Relaxed structures from a DFT study of these cases:
- H2 adsorbed on amorphous Al2O3 with 7.2 OH per nm², carrying the product of Mo(MeCp)(CO)2(NO) → Mo(MeCp)(CO)(NO)* + CO
- the reaction Mo(MeCp)(CO)(NO)* + H2 → Mo(MeCp)(CO)(NO)(H2) (which leaves the surface) on amorphous Al2O3 with 7.2 OH per nm², carrying the product of Mo(MeCp)(CO)2(NO) → Mo(MeCp)(CO)(NO)* + CO
- the reaction Mo(MeCp)(CO)(NO)* + H2 → MoH(CO)(NO)* + MeCpH on amorphous Al2O3 with 7.2 OH per nm², carrying the product of Mo(MeCp)(CO)2(NO) → Mo(MeCp)(CO)(NO)* + CO

They can include metastable forms and reference structures, such as a clean host or a free molecule. Learned potentials proposed many of the starting structures, and made any amorphous part.

A slab (Al36C7H21MoNO63), relaxed in r2SCAN+rVV10 with the first 52 atoms held:
129
Lattice="10.3634 0 0 -0.0736 10.699 0 0 0 30" pbc="T T F"
H 0.559 4.656 6
H 9.607 0.713 6.198
H 5.632 10.403 6.731
O 0.467 5.129 6.828
O 9.748 10.666 6.761
H 9.216 6.821 7.071
O 5.081 10.394 7.52
H 5.85 3.325 7.611
H 1.074 0.032 7.696
O 8.667 6.339 7.703
O 9.895 2.857 7.856
O 7.309 9.059 7.923
O 7.394 1.112 8.008
O 5.21 2.731 8.013
O 2.407 3.369 8.13
Al 9.449 4.684 8.081
Al 1.776 5.05 8.104
O 2.843 6.349 8.106
Al 8.641 10.293 8.097
O 1.708 0.529 8.281
Al 1.059 2.227 8.485
Al 5.694 1.061 8.626
O 7.882 4.029 8.639
O 9.609 8.793 8.656
Al 8.473 2.212 8.85
Al 5.698 9.097 8.78
Al 8.071 7.672 8.858
O 3.776 9.044 9.201
Al 3.864 3.176 9.336
O 0.419 4.942 9.326
O 9.387 0.712 9.424
Al 3.141 7.388 9.432
O 4.031 1.361 9.509
O 6.329 7.542 9.528
Al 2.936 10.63 9.5
O 5.972 10.427 9.972
Al 6.879 4.149 10.114
O 0.801 2.328 10.245
O 5.134 4.168 10.174
Al 10.305 8.272 10.16
O 1.593 7.613 10.329
O 9.011 7.104 10.36
O 7.605 2.534 10.503
O 2.728 4.054 10.619
Al 0.226 0.58 10.739
O 4.096 6.629 10.674
Al 0.954 4.024 10.782
O 1.936 10.629 10.955
O 7.274 5.504 11.122
Al 5.875 6.843 11.183
O 9.971 9.604 11.252
Al 4.009 4.947 11.604
Al 5.903 10.109 11.643
Al 8.881 5.947 11.714
O 10.043 4.547 11.943
Al 8.024 1.809 12.077
Al 1.993 7.267 12.082
O 9.752 1.321 12.216
O 6.383 8.439 12.211
O 4.401 10.538 12.493
O 6.901 0.548 12.575
O 2.474 5.644 12.565
O 5.234 5.974 12.622
O 0.273 7.438 12.664
Al 2.57 10.384 12.681
O 4.512 3.561 12.762
Al 10.098 9.132 12.9
O 2.756 8.527 13.056
O 7.659 3.104 13.187
O 2.32 1.428 13.325
O 8.614 5.969 13.515
O 0.903 10.22 13.518
Al 0.436 1.2 13.691
Al 3.507 2.586 13.837
Al 6.026 3.356 13.756
Al 9.615 4.395 13.789
Al 7.071 8.472 13.903
Al 5.36 0.232 14.034
O 8.819 8.69 13.996
O 0.27 2.911 14.34
Al 2.268 5.351 14.309
Al 5.151 6.134 14.332
Al 9.964 7.02 14.437
O 5.097 1.915 14.501
O 0.548 5.488 14.522
H 1.231 3.266 14.621
O 2.591 3.716 14.8
O 6.627 9.994 14.791
O 6.025 4.694 14.903
O 3.498 6.553 14.872
O 6.485 7.144 14.879
Al 2.859 8.323 14.931
O 3.899 9.99 14.897
O 9.484 0.877 14.953
O 1.005 8.029 15.159
O 8.642 4.129 15.322
Al 7.588 5.619 15.398
Al 8.102 10.591 15.615
Al 9.167 2.505 15.744
O 8.949 6.783 15.931
H 3.908 10.051 15.869
H 0.838 8.306 16.07
O 7.703 1.527 16.388
H 8.695 7.621 16.368
H 6.855 1.881 16.663
O 3.043 8.62 16.683
O 8.574 9.416 16.81
H 0.678 3.105 17.01
O 10.183 2.722 17.211
O 7.148 5.416 17.301
H 2.928 7.899 17.301
H 8.209 9.454 17.694
N 7.993 4.762 17.932
H 10.09 0.317 18.57
C 0.087 5.405 18.636
O 0.759 6.348 18.638
Mo 9.243 3.873 18.803
H 1.242 0.905 19.249
C 0.206 0.665 19.486
H 7.717 1.331 19.72
C 9.858 1.838 20.068
C 8.453 2.027 20.093
H 0.136 10.536 20.199
C 0.098 2.97 20.662
C 8.187 3.284 20.725
H 1.16 3.119 20.786
H 7.21 3.704 20.911
C 9.43 3.877 21.084
H 9.572 4.793 21.634

A slab (Al36C7H23MoNO63), relaxed in r2SCAN+rVV10 with the first 52 atoms held:
131
Lattice="10.3634 0 0 -0.0736 10.699 0 0 0 30" pbc="T T F"
H 0.559 4.656 6
H 9.607 0.713 6.198
H 5.632 10.403 6.731
O 0.467 5.129 6.828
O 9.748 10.666 6.761
H 9.216 6.821 7.071
O 5.081 10.394 7.52
H 5.85 3.325 7.611
H 1.074 0.032 7.696
O 8.667 6.339 7.703
O 9.895 2.857 7.856
O 7.309 9.059 7.923
O 7.394 1.112 8.008
O 5.21 2.731 8.013
O 2.407 3.369 8.13
Al 9.449 4.684 8.081
Al 1.776 5.05 8.104
O 2.843 6.349 8.106
Al 8.641 10.293 8.097
O 1.708 0.529 8.281
Al 1.059 2.227 8.485
Al 5.694 1.061 8.626
O 7.882 4.029 8.639
O 9.609 8.793 8.656
Al 8.473 2.212 8.85
Al 5.698 9.097 8.78
Al 8.071 7.672 8.858
O 3.776 9.044 9.201
Al 3.864 3.176 9.336
O 0.419 4.942 9.326
O 9.387 0.712 9.424
Al 3.141 7.388 9.432
O 4.031 1.361 9.509
O 6.329 7.542 9.528
Al 2.936 10.63 9.5
O 5.972 10.427 9.972
Al 6.879 4.149 10.114
O 0.801 2.328 10.245
O 5.134 4.168 10.174
Al 10.305 8.272 10.16
O 1.593 7.613 10.329
O 9.011 7.104 10.36
O 7.605 2.534 10.503
O 2.728 4.054 10.619
Al 0.226 0.58 10.739
O 4.096 6.629 10.674
Al 0.954 4.024 10.782
O 1.936 10.629 10.955
O 7.274 5.504 11.122
Al 5.875 6.843 11.183
O 9.971 9.604 11.252
Al 4.009 4.947 11.604
Al 5.891 10.108 11.64
Al 8.884 5.937 11.718
O 10.061 4.556 11.949
Al 8.012 1.808 12.084
Al 2.002 7.281 12.079
O 9.729 1.299 12.214
O 6.373 8.439 12.205
O 4.387 10.55 12.484
O 6.878 0.549 12.583
O 2.482 5.653 12.565
O 5.239 5.975 12.623
O 0.296 7.456 12.672
Al 2.556 10.394 12.683
O 4.498 3.591 12.788
Al 10.101 9.15 12.902
O 2.77 8.532 13.06
O 7.632 3.094 13.195
O 2.301 1.449 13.304
O 8.636 5.966 13.519
O 0.906 10.238 13.519
Al 0.397 1.222 13.714
Al 3.518 2.551 13.79
Al 6.025 3.36 13.783
Al 9.668 4.386 13.822
Al 7.079 8.47 13.889
Al 5.363 0.234 14.018
O 8.822 8.667 13.973
Al 2.268 5.407 14.299
Al 5.168 6.141 14.331
O 0.169 2.884 14.354
Al 9.97 7.038 14.425
O 5.073 1.915 14.491
O 0.57 5.51 14.542
H 1.637 3.353 14.848
O 2.586 3.714 14.801
O 6.599 9.968 14.779
O 6.017 4.699 14.928
O 3.516 6.55 14.876
O 6.501 7.145 14.875
Al 2.872 8.344 14.931
O 3.873 10.024 14.89
O 9.491 0.794 15.008
O 1.028 8.036 15.167
O 8.652 4.173 15.35
Al 7.608 5.636 15.4
Al 8.029 10.628 15.638
Al 9.177 2.512 15.658
O 8.965 6.821 15.931
H 3.887 10.102 15.86
H 0.892 8.196 16.11
O 7.586 1.603 16.187
H 8.708 7.657 16.362
H 6.788 1.975 16.569
O 3.098 8.602 16.682
O 8.415 9.512 16.921
O 10.021 2.576 17.251
H 5.404 3.428 17.281
O 7.175 5.469 17.318
H 2.97 7.864 17.278
H 7.7 9.256 17.507
H 10.118 1.697 17.63
H 5.218 2.859 17.727
N 8.049 4.842 17.94
O 1.001 6.263 18.013
C 0.259 5.395 18.213
Mo 9.36 4.007 18.769
H 9.881 0.296 19.189
H 1.164 0.962 19.264
C 0.228 0.846 19.813
H 7.853 1.775 20.331
C 10.046 2.16 20.264
C 8.676 2.463 20.463
H 1.514 3.398 20.492
C 0.439 3.318 20.559
H 0.44 0.211 20.677
C 8.586 3.825 20.892
C 9.903 4.364 20.96
H 7.676 4.349 21.142
H 10.183 5.34 21.322

A slab (Al36C7H23MoNO63), relaxed in r2SCAN+rVV10 with the first 52 atoms held:
131
Lattice="10.3634 0 0 -0.0736 10.699 0 0 0 30" pbc="T T F"
H 0.559 4.656 6
H 9.607 0.713 6.198
H 5.632 10.403 6.731
O 0.467 5.129 6.828
O 9.748 10.666 6.761
H 9.216 6.821 7.071
O 5.081 10.394 7.52
H 5.85 3.325 7.611
H 1.074 0.032 7.696
O 8.667 6.339 7.703
O 9.895 2.857 7.856
O 7.309 9.059 7.923
O 7.394 1.112 8.008
O 5.21 2.731 8.013
O 2.407 3.369 8.13
Al 9.449 4.684 8.081
Al 1.776 5.05 8.104
O 2.843 6.349 8.106
Al 8.641 10.293 8.097
O 1.708 0.529 8.281
Al 1.059 2.227 8.485
Al 5.694 1.061 8.626
O 7.882 4.029 8.639
O 9.609 8.793 8.656
Al 8.473 2.212 8.85
Al 5.698 9.097 8.78
Al 8.071 7.672 8.858
O 3.776 9.044 9.201
Al 3.864 3.176 9.336
O 0.419 4.942 9.326
O 9.387 0.712 9.424
Al 3.141 7.388 9.432
O 4.031 1.361 9.509
O 6.329 7.542 9.528
Al 2.936 10.63 9.5
O 5.972 10.427 9.972
Al 6.879 4.149 10.114
O 0.801 2.328 10.245
O 5.134 4.168 10.174
Al 10.305 8.272 10.16
O 1.593 7.613 10.329
O 9.011 7.104 10.36
O 7.605 2.534 10.503
O 2.728 4.054 10.619
Al 0.226 0.58 10.739
O 4.096 6.629 10.674
Al 0.954 4.024 10.782
O 1.936 10.629 10.955
O 7.274 5.504 11.122
Al 5.875 6.843 11.183
O 9.971 9.604 11.252
Al 4.009 4.947 11.604
Al 5.903 10.107 11.642
Al 8.882 5.947 11.715
O 10.044 4.546 11.945
Al 8.024 1.809 12.078
Al 1.992 7.266 12.082
O 9.753 1.322 12.217
O 6.384 8.438 12.21
O 4.401 10.539 12.488
O 6.899 0.548 12.575
O 2.475 5.645 12.567
O 5.233 5.974 12.623
O 0.271 7.436 12.661
Al 2.57 10.385 12.68
O 4.514 3.56 12.759
Al 10.1 9.132 12.901
O 2.754 8.528 13.054
O 7.657 3.102 13.189
O 2.319 1.431 13.318
O 8.614 5.967 13.516
O 0.904 10.221 13.521
Al 0.437 1.201 13.694
Al 3.507 2.587 13.832
Al 6.025 3.356 13.755
Al 9.618 4.395 13.793
Al 7.071 8.471 13.902
Al 5.365 0.232 14.028
O 8.819 8.688 13.994
O 0.271 2.911 14.349
Al 2.269 5.353 14.311
Al 5.149 6.136 14.333
Al 9.962 7.019 14.436
O 5.095 1.914 14.499
O 0.549 5.488 14.522
H 1.23 3.266 14.629
O 2.598 3.718 14.801
O 6.629 9.992 14.789
O 6.022 4.694 14.902
O 3.497 6.558 14.876
O 6.485 7.144 14.878
Al 2.855 8.327 14.929
O 3.91 9.979 14.889
O 9.482 0.878 14.954
O 1.001 8.029 15.153
O 8.641 4.129 15.324
Al 7.587 5.619 15.398
Al 8.1 10.59 15.615
Al 9.158 2.503 15.749
O 8.947 6.782 15.931
H 3.913 10.055 15.859
H 0.832 8.313 16.061
O 7.689 1.524 16.38
H 8.694 7.619 16.37
H 2.487 1.482 16.529
H 6.838 1.873 16.649
H 2.177 0.823 16.689
O 3.015 8.645 16.683
O 8.578 9.417 16.809
H 0.664 3.036 17.062
O 10.143 2.701 17.235
O 7.139 5.422 17.298
H 2.894 7.931 17.308
H 8.236 9.467 17.701
N 7.969 4.757 17.936
H 10.094 0.334 18.584
C 0.062 5.382 18.658
O 0.739 6.322 18.665
Mo 9.206 3.861 18.819
H 1.216 0.871 19.366
C 0.162 0.651 19.535
H 7.67 1.318 19.739
C 9.808 1.828 20.1
C 8.403 2.018 20.112
H 0.029 10.506 20.228
C 0.044 2.964 20.692
C 8.132 3.279 20.734
H 1.105 3.112 20.824
H 7.154 3.7 20.91
C 9.373 3.873 21.099
H 9.512 4.792 21.646

A slab (Al36C7H21MoNO63), relaxed in r2SCAN+rVV10 with the first 52 atoms held:
129
Lattice="10.3634 0 0 -0.0736 10.699 0 0 0 30" pbc="T T F"
H 0.559 4.656 6
H 9.607 0.713 6.198
H 5.632 10.403 6.731
O 0.467 5.129 6.828
O 9.748 10.666 6.761
H 9.216 6.821 7.071
O 5.081 10.394 7.52
H 5.85 3.325 7.611
H 1.074 0.032 7.696
O 8.667 6.339 7.703
O 9.895 2.857 7.856
O 7.309 9.059 7.923
O 7.394 1.112 8.008
O 5.21 2.731 8.013
O 2.407 3.369 8.13
Al 9.449 4.684 8.081
Al 1.776 5.05 8.104
O 2.843 6.349 8.106
Al 8.641 10.293 8.097
O 1.708 0.529 8.281
Al 1.059 2.227 8.485
Al 5.694 1.061 8.626
O 7.882 4.029 8.639
O 9.609 8.793 8.656
Al 8.473 2.212 8.85
Al 5.698 9.097 8.78
Al 8.071 7.672 8.858
O 3.776 9.044 9.201
Al 3.864 3.176 9.336
O 0.419 4.942 9.326
O 9.387 0.712 9.424
Al 3.141 7.388 9.432
O 4.031 1.361 9.509
O 6.329 7.542 9.528
Al 2.936 10.63 9.5
O 5.972 10.427 9.972
Al 6.879 4.149 10.114
O 0.801 2.328 10.245
O 5.134 4.168 10.174
Al 10.305 8.272 10.16
O 1.593 7.613 10.329
O 9.011 7.104 10.36
O 7.605 2.534 10.503
O 2.728 4.054 10.619
Al 0.226 0.58 10.739
O 4.096 6.629 10.674
Al 0.954 4.024 10.782
O 1.936 10.629 10.955
O 7.274 5.504 11.122
Al 5.875 6.843 11.183
O 9.971 9.604 11.252
Al 4.009 4.947 11.604
Al 5.906 10.121 11.644
Al 8.884 5.938 11.719
O 10.048 4.548 11.953
Al 8.037 1.821 12.083
Al 1.99 7.264 12.079
O 9.758 1.321 12.216
O 6.381 8.443 12.196
O 4.396 10.531 12.494
O 6.897 0.572 12.567
O 2.473 5.645 12.565
O 5.234 5.972 12.618
O 0.267 7.434 12.665
Al 2.561 10.389 12.68
O 4.535 3.552 12.751
Al 10.091 9.136 12.898
O 2.752 8.525 13.052
O 7.698 3.123 13.205
O 2.324 1.424 13.327
O 8.604 5.937 13.539
O 0.898 10.218 13.522
Al 0.426 1.2 13.707
Al 3.51 2.592 13.828
Al 6.044 3.338 13.753
Al 9.615 4.363 13.819
Al 7.06 8.471 13.884
Al 5.333 0.23 14.035
O 8.81 8.665 13.976
O 0.278 2.908 14.344
Al 2.265 5.343 14.308
Al 5.154 6.116 14.325
Al 9.964 7.026 14.427
O 5.097 1.913 14.5
O 0.545 5.497 14.533
H 1.213 3.252 14.662
O 2.625 3.729 14.789
O 6.597 9.979 14.759
O 9.461 0.873 14.948
O 6.054 4.687 14.89
O 3.507 6.546 14.869
O 6.483 7.14 14.856
Al 2.867 8.311 14.912
O 3.869 9.99 14.906
O 1.013 8.036 15.16
Al 7.616 5.622 15.332
O 8.681 4.137 15.411
Al 8.047 10.626 15.592
Al 9.183 2.488 15.839
O 8.93 6.814 15.929
H 3.898 10.03 15.878
H 0.888 8.259 16.091
O 7.598 1.543 16.292
H 8.646 7.667 16.323
H 6.741 1.888 16.545
O 3.053 8.528 16.696
O 8.486 9.439 16.792
H 3.37 7.754 17.162
O 10.166 2.478 17.269
O 6.978 5.468 17.252
H 0.211 6.054 17.366
H 0.169 1.628 17.519
H 8.121 9.531 17.676
H -0.031 8.838 18.075
N 7.616 5.711 18.256
C 0.271 6.011 18.445
H 1.619 8.727 18.681
H 0.182 3.815 18.787
C 0.571 8.561 18.944
C 0.264 4.808 19.216
C 0.357 7.136 19.325
Mo 8.684 6.107 19.619
O 7.643 9.023 19.723
C 7.951 7.905 19.766
H 0.302 9.23 19.762
C 0.292 5.185 20.574
C 0.352 6.607 20.66
H 0.248 4.506 21.415
H 0.428 7.196 21.562

A slab (Al36CH15MoNO63), relaxed in r2SCAN+rVV10 with the first 52 atoms held:
117
Lattice="10.3634 0 0 -0.0736 10.699 0 0 0 30" pbc="T T F"
H 0.559 4.656 6
H 9.607 0.713 6.198
H 5.632 10.403 6.731
O 0.467 5.129 6.828
O 9.748 10.666 6.761
H 9.216 6.821 7.071
O 5.081 10.394 7.52
H 5.85 3.325 7.611
H 1.074 0.032 7.696
O 8.667 6.339 7.703
O 9.895 2.857 7.856
O 7.309 9.059 7.923
O 7.394 1.112 8.008
O 5.21 2.731 8.013
O 2.407 3.369 8.13
Al 9.449 4.684 8.081
Al 1.776 5.05 8.104
O 2.843 6.349 8.106
Al 8.641 10.293 8.097
O 1.708 0.529 8.281
Al 1.059 2.227 8.485
Al 5.694 1.061 8.626
O 7.882 4.029 8.639
O 9.609 8.793 8.656
Al 8.473 2.212 8.85
Al 5.698 9.097 8.78
Al 8.071 7.672 8.858
O 3.776 9.044 9.201
Al 3.864 3.176 9.336
O 0.419 4.942 9.326
O 9.387 0.712 9.424
Al 3.141 7.388 9.432
O 4.031 1.361 9.509
O 6.329 7.542 9.528
Al 2.936 10.63 9.5
O 5.972 10.427 9.972
Al 6.879 4.149 10.114
O 0.801 2.328 10.245
O 5.134 4.168 10.174
Al 10.305 8.272 10.16
O 1.593 7.613 10.329
O 9.011 7.104 10.36
O 7.605 2.534 10.503
O 2.728 4.054 10.619
Al 0.226 0.58 10.739
O 4.096 6.629 10.674
Al 0.954 4.024 10.782
O 1.936 10.629 10.955
O 7.274 5.504 11.122
Al 5.875 6.843 11.183
O 9.971 9.604 11.252
Al 4.009 4.947 11.604
Al 8.881 5.94 11.713
Al 5.93 10.142 11.654
O 10.031 4.541 11.942
Al 8.072 1.826 12.077
Al 1.974 7.265 12.088
O 9.786 1.329 12.205
O 6.377 8.435 12.168
O 6.961 0.574 12.548
O 4.414 10.528 12.509
O 2.448 5.637 12.555
O 5.227 5.966 12.617
O 0.234 7.459 12.698
Al 2.576 10.362 12.682
O 4.556 3.55 12.76
Al 10.06 9.163 12.91
O 2.763 8.502 13.059
O 2.328 1.425 13.298
O 7.774 3.1 13.286
O 8.605 5.953 13.524
O 0.922 10.198 13.502
Al 0.476 1.187 13.669
Al 3.513 2.585 13.816
Al 6.063 3.317 13.779
Al 9.557 4.363 13.805
Al 7.003 8.449 13.857
O 8.727 8.876 14.003
Al 5.253 0.194 14.102
O 0.223 2.891 14.334
Al 2.251 5.321 14.3
Al 5.131 6.091 14.327
Al 10.003 6.972 14.441
O 5.09 1.903 14.504
O 0.531 5.441 14.517
H 1.17 3.251 14.65
O 6.513 9.93 14.743
O 2.574 3.691 14.766
O 6.446 7.131 14.84
O 9.526 0.798 14.888
O 6.056 4.673 14.899
O 3.482 6.514 14.861
Al 2.845 8.29 14.939
O 3.751 10.045 14.904
O 1.003 7.995 15.179
Al 7.549 5.679 15.446
Al 8.133 10.425 15.401
O 8.684 4.146 15.512
Al 9.101 2.389 15.633
O 8.914 6.868 15.856
H 3.709 10.099 15.879
O 7.621 1.414 16.129
H 0.871 8.117 16.131
H 8.7 7.713 16.323
H 6.764 1.695 16.456
O 3.097 8.588 16.666
O 8.544 9.366 16.725
O 10.063 2.527 17.163
O 7.008 5.72 17.286
H 2.923 7.93 17.338
H 0.116 1.784 17.606
H 8.187 9.498 17.603
N 7.998 5.289 17.942
Mo 9.455 4.335 17.995
C 0.172 5.906 18.118
O 0.841 6.862 18.118
H 9.677 3.996 19.637

A slab (Al36C7H23MoNO63), relaxed in r2SCAN+rVV10 with the first 52 atoms held:
131
Lattice="10.3634 0 0 -0.0736 10.699 0 0 0 30" pbc="T T F"
H 0.559 4.656 6
H 9.607 0.713 6.198
H 5.632 10.403 6.731
O 0.467 5.129 6.828
O 9.748 10.666 6.761
H 9.216 6.821 7.071
O 5.081 10.394 7.52
H 5.85 3.325 7.611
H 1.074 0.032 7.696
O 8.667 6.339 7.703
O 9.895 2.857 7.856
O 7.309 9.059 7.923
O 7.394 1.112 8.008
O 5.21 2.731 8.013
O 2.407 3.369 8.13
Al 9.449 4.684 8.081
Al 1.776 5.05 8.104
O 2.843 6.349 8.106
Al 8.641 10.293 8.097
O 1.708 0.529 8.281
Al 1.059 2.227 8.485
Al 5.694 1.061 8.626
O 7.882 4.029 8.639
O 9.609 8.793 8.656
Al 8.473 2.212 8.85
Al 5.698 9.097 8.78
Al 8.071 7.672 8.858
O 3.776 9.044 9.201
Al 3.864 3.176 9.336
O 0.419 4.942 9.326
O 9.387 0.712 9.424
Al 3.141 7.388 9.432
O 4.031 1.361 9.509
O 6.329 7.542 9.528
Al 2.936 10.63 9.5
O 5.972 10.427 9.972
Al 6.879 4.149 10.114
O 0.801 2.328 10.245
O 5.134 4.168 10.174
Al 10.305 8.272 10.16
O 1.593 7.613 10.329
O 9.011 7.104 10.36
O 7.605 2.534 10.503
O 2.728 4.054 10.619
Al 0.226 0.58 10.739
O 4.096 6.629 10.674
Al 0.954 4.024 10.782
O 1.936 10.629 10.955
O 7.274 5.504 11.122
Al 5.875 6.843 11.183
O 9.971 9.604 11.252
Al 4.009 4.947 11.604
Al 5.903 10.109 11.643
Al 8.882 5.947 11.714
O 10.043 4.546 11.944
Al 8.024 1.809 12.078
Al 1.992 7.267 12.082
O 9.752 1.322 12.216
O 6.383 8.438 12.211
O 4.4 10.537 12.493
O 6.9 0.549 12.575
O 2.473 5.644 12.564
O 5.233 5.973 12.622
O 0.271 7.436 12.664
Al 2.569 10.383 12.682
O 4.516 3.558 12.756
Al 10.097 9.131 12.901
O 2.754 8.527 13.057
O 7.66 3.105 13.187
O 2.32 1.428 13.325
O 8.613 5.967 13.516
O 0.902 10.219 13.519
Al 0.435 1.2 13.692
Al 3.51 2.586 13.831
Al 6.028 3.355 13.755
Al 9.613 4.393 13.791
Al 7.07 8.47 13.903
Al 5.361 0.231 14.035
O 8.818 8.689 13.996
O 0.271 2.911 14.343
Al 2.267 5.352 14.307
Al 5.149 6.134 14.332
Al 9.963 7.018 14.438
O 5.097 1.915 14.499
O 0.548 5.486 14.522
H 1.224 3.265 14.623
O 2.603 3.72 14.797
O 6.627 9.992 14.79
O 6.023 4.693 14.902
O 3.497 6.553 14.873
O 6.484 7.143 14.879
Al 2.857 8.323 14.933
O 3.9 9.988 14.898
O 9.482 0.88 14.952
O 1.002 8.027 15.158
O 8.641 4.127 15.324
Al 7.587 5.617 15.4
Al 8.102 10.589 15.615
Al 9.163 2.503 15.753
O 8.946 6.781 15.931
H 3.908 10.049 15.87
H 0.834 8.305 16.068
O 7.698 1.521 16.388
H 8.694 7.618 16.371
H 6.85 1.871 16.669
O 3.037 8.623 16.684
O 8.579 9.412 16.804
H 0.688 3.039 17.06
O 10.164 2.704 17.227
H 2.744 3.605 17.298
O 7.146 5.413 17.301
H 2.911 7.905 17.304
H 8.269 9.48 17.707
N 7.987 4.758 17.936
H 2.53 3.588 18.014
H 10.127 0.346 18.606
C 0.086 5.412 18.602
O 0.756 6.357 18.578
Mo 9.247 3.882 18.809
H 1.276 0.927 19.297
C 0.237 0.692 19.526
H 7.746 1.342 19.792
C 9.888 1.869 20.099
C 8.483 2.051 20.141
H 0.157 10.564 20.24
C 0.129 3.017 20.664
H 1.193 3.173 20.773
C 8.217 3.317 20.753
H 7.24 3.733 20.946
C 9.462 3.924 21.085
H 9.606 4.849 21.618

A slab (Al36C7H23MoNO63), relaxed in r2SCAN+rVV10 with the first 52 atoms held:
131
Lattice="10.3634 0 0 -0.0736 10.699 0 0 0 30" pbc="T T F"
H 0.559 4.656 6
H 9.607 0.713 6.198
H 5.632 10.403 6.731
O 0.467 5.129 6.828
O 9.748 10.666 6.761
H 9.216 6.821 7.071
O 5.081 10.394 7.52
H 5.85 3.325 7.611
H 1.074 0.032 7.696
O 8.667 6.339 7.703
O 9.895 2.857 7.856
O 7.309 9.059 7.923
O 7.394 1.112 8.008
O 5.21 2.731 8.013
O 2.407 3.369 8.13
Al 9.449 4.684 8.081
Al 1.776 5.05 8.104
O 2.843 6.349 8.106
Al 8.641 10.293 8.097
O 1.708 0.529 8.281
Al 1.059 2.227 8.485
Al 5.694 1.061 8.626
O 7.882 4.029 8.639
O 9.609 8.793 8.656
Al 8.473 2.212 8.85
Al 5.698 9.097 8.78
Al 8.071 7.672 8.858
O 3.776 9.044 9.201
Al 3.864 3.176 9.336
O 0.419 4.942 9.326
O 9.387 0.712 9.424
Al 3.141 7.388 9.432
O 4.031 1.361 9.509
O 6.329 7.542 9.528
Al 2.936 10.63 9.5
O 5.972 10.427 9.972
Al 6.879 4.149 10.114
O 0.801 2.328 10.245
O 5.134 4.168 10.174
Al 10.305 8.272 10.16
O 1.593 7.613 10.329
O 9.011 7.104 10.36
O 7.605 2.534 10.503
O 2.728 4.054 10.619
Al 0.226 0.58 10.739
O 4.096 6.629 10.674
Al 0.954 4.024 10.782
O 1.936 10.629 10.955
O 7.274 5.504 11.122
Al 5.875 6.843 11.183
O 9.971 9.604 11.252
Al 4.009 4.947 11.604
Al 5.902 10.108 11.643
Al 8.881 5.947 11.715
O 10.044 4.548 11.944
Al 8.023 1.809 12.078
Al 1.993 7.267 12.082
O 9.751 1.322 12.215
O 6.383 8.439 12.211
O 4.4 10.538 12.492
O 6.899 0.547 12.576
O 2.474 5.644 12.565
O 5.234 5.974 12.622
O 0.273 7.437 12.663
Al 2.57 10.384 12.682
O 4.511 3.561 12.762
Al 10.099 9.131 12.9
O 2.756 8.527 13.056
O 7.655 3.102 13.187
O 2.32 1.429 13.325
O 8.615 5.968 13.516
O 0.903 10.221 13.517
Al 0.436 1.201 13.69
Al 3.507 2.586 13.837
Al 6.025 3.356 13.756
Al 9.621 4.397 13.791
Al 7.071 8.473 13.903
Al 5.363 0.233 14.032
O 8.819 8.688 13.994
O 0.272 2.912 14.34
Al 2.269 5.352 14.309
Al 5.151 6.135 14.332
Al 9.964 7.022 14.438
O 5.096 1.915 14.5
O 0.55 5.491 14.524
H 1.237 3.267 14.621
O 2.591 3.716 14.8
O 6.629 9.995 14.793
O 6.025 4.695 14.902
O 3.499 6.554 14.873
O 6.486 7.145 14.878
Al 2.859 8.324 14.932
O 3.902 9.989 14.896
O 9.484 0.879 14.951
O 1.003 8.032 15.158
O 8.644 4.129 15.321
Al 7.59 5.619 15.395
Al 8.104 10.592 15.618
Al 9.168 2.505 15.745
O 8.948 6.783 15.932
H 3.911 10.051 15.868
H 0.831 8.321 16.063
O 7.705 1.526 16.391
H 8.694 7.622 16.366
H 6.861 1.878 16.677
O 3.041 8.624 16.683
O 8.588 9.413 16.801
H 0.678 3.105 17.016
O 10.183 2.718 17.212
O 7.148 5.413 17.3
H 2.915 7.906 17.304
H 8.256 9.441 17.698
N 7.989 4.755 17.93
H 10.112 0.334 18.547
C 0.081 5.394 18.646
O 0.746 6.344 18.654
Mo 9.237 3.863 18.804
H 8.532 7.633 19.233
H 1.24 0.878 19.311
C 0.19 0.651 19.492
H 7.839 7.792 19.454
H 7.699 1.314 19.696
C 9.835 1.822 20.069
C 8.43 2.011 20.078
H 0.071 10.504 20.184
C 0.068 2.953 20.675
C 8.156 3.265 20.711
H 1.128 3.102 20.812
H 7.177 3.684 20.887
C 9.395 3.858 21.086
H 9.53 4.772 21.642
